rhombohedral Na2NbBiO6 in R-3, rhombohedral | DFT (PBEsol) | reciprocal of the direction-averaged inverse hole effective mass 3.913 m0